First-principles data

Within DFT-r2SCAN, the Zr2SmN3(0001) surface (P-3m1, trigonal) is found to have a surface energy of 2.08 J m-2.